Simulation summary

Crystal  Case  Theory  Remark  Initial-state Ga 1s core-level shift (CLS) from the mean Ga binding energy in the defect-free film [eV]  Initial-state ΔBE(Ga 1s) vs. the same atom without the defect [eV]
amorphous InGaZnO4 (cooled at 3 K/ps)  Ga atom (bonded to 5 O; 3.75 Å from the defect) at interstitial H (charge -1; as a hydroxyl; nearest metals Ga at 2.2 Å, In at 2.5 Å, Zn at 2.6 Å, Ga at 2.7 Å and Ga at 2.8 Å)  r2SCAN  not checked against measurements; a learned potential made the glass; it may ionize in a larger cell; metals trap two of the electrons, and in HSE06 such forms are almost never as stable as charge +1; includes a lasting rearrangement of the glass; without the cell's charged background, about 0.2 eV higher per unit of positive charge; with the core hole its sign may differ  -0.02  0.10